Calculated properties

ωB97X-D3(BJ) run on gaseous SnCl3I⁺, doublet, cation of: trichloroiodotin finished: Hirshfeld spin population on the I atom = 0.95
ωB97X-D3(BJ) run on gaseous Ru(allyl)I(CO)⁺, doublet, cation of: (allyl)(carbonyl)iodoruthenium finished: Hirshfeld spin population on the I atom = 0.27, unpaired spin population on the carbon monoxide ligand from Hirshfeld analysis = 0.00
ωB97X-D3(BJ) run on gaseous Ru(allyl)I(CO)⁻, doublet, anion of: (allyl)(carbonyl)iodoruthenium finished: Hirshfeld spin population on the I atom = 0.01, unpaired spin population on the carbon monoxide ligand from Hirshfeld analysis = -0.02